First-principles data

Mn₄Cr₅ [No. 139]; DFT-r2SCAN; Cr 3d contribution to N(E_F) in states per eV per Cr atom: 0.43; Mn 3d contribution to N(E_F) in states per eV per Mn atom: 0.54
Ti2CoPt2CuAl2 [P-4m2]; DFT-r2SCAN (remark: metallic, and in good metals electrons carry most of the heat); bulk modulus divided by modulus of rigidity: 2.80; longitudinal sound velocity: 5.28 km s⁻¹; transverse sound velocity: 2.60 km s⁻¹; Debye sound velocity v_D: 2.92 km s⁻¹; Debye temperature T_D: 359 K; amorphous limit of the lattice thermal conductivity: 1.0 W m-1 K-1
Ru₃NiHf₄ [No. 47]; DFT-r2SCAN; Ni-site V_zz: -2.86 ×10²¹ V/m²; η_Q(Ni): 0.06; abs(C_Q) for Ni: 11.2 MHz; Ni NQR frequency ν_NQR (highest line): 5.61 MHz
Au₂BaSi [No. 6]; DFT-r2SCAN; N(E_F): 0.22 per eV per atom
RbNaAl2Cl8 [R-3]; r2SCAN+rVV10; m*_DOS (electrons): 0.43 m0; effective density of states in the conduction band at 300 K: 7e+18 cm⁻³; spacing of the two lowest CBs: 1.32 eV; hole effective mass m_h*: 10 m0; density-of-states mass m_d* for holes: 19 m0; 300 K effective density of valence-band states N_V: 2e+21 cm⁻³
MoCuO₄ [No. 63]; DFT-r2SCAN; energy above the convex hull: 44 meV per atom; E_coh per atom: 5.09 eV/atom; theoretical density: 4.85 g cm⁻³
GaInTeO₆ [No. 163]; r2SCAN + SOC; r²SCAN energy gap with spin-orbit interaction: 2.29 eV
C₂₂H₂₈I₂N₄O₂PtS₂ [No. 2]; r2SCAN+rVV10; energy above the convex hull: 161 meV per atom; E_coh per atom: 4.68 eV/atom; theoretical density: 2.23 g cm⁻³; formation enthalpy with spin-orbit coupling: -0.168 eV/atom
C₁₄H₉BrOS [No. 4]; r2SCAN+rVV10; bulk modulus divided by modulus of rigidity: 1.96; longitudinal sound velocity: 3.41 km s⁻¹; transverse sound velocity: 1.88 km s⁻¹; Debye sound velocity v_D: 2.09 km s⁻¹; Debye temperature T_D: 285 K; amorphous limit of the lattice thermal conductivity: 0.83 W m-1 K-1
C₁₀H₁₂Ag₂N₂O₆S₈ [No. 14]; r2SCAN+rVV10; energy above the convex hull: 465 meV per atom; E_coh per atom: 4.12 eV/atom; theoretical density: 2.43 g cm⁻³
Ca7Sb3N2 [Cmmm]; DFT-r2SCAN; density of states at the Fermi level with spin-orbit coupling: 0.33 per eV per atom
ZrPtGa [P-62c]; DFT-r2SCAN; shear modulus μ: 81.3 GPa; Young's modulus: 210 GPa; Poisson's ratio σ: 0.29; theoretical density: 11.2 g cm⁻³; hydrostatic bulk modulus: 169 GPa; Ranganathan–Ostoja-Starzewski anisotropy index: 0.11